DFT results

low-density amorphous InGaZnO4 (5.24 g/cm³), O atom (bonded to 1 Ga and 3 Zn; to 1 Ga and 2 Zn without the defect; 3.77 Å from the defect) at interstitial H (charge +1; as a hydroxyl; nearest metals Ga at 2.4 Å, Zn at 2.5 Å, In at 2.9 Å, Zn at 2.9 Å and Zn at 3.0 Å) / r²SCAN (remark: such values missed their lab check; a learned potential made the glass; includes a lasting rearrangement of the glass) / ¹⁷O quadrupolar coupling constant C_Q: -4.44 MHz / electric field gradient asymmetry parameter: 0.44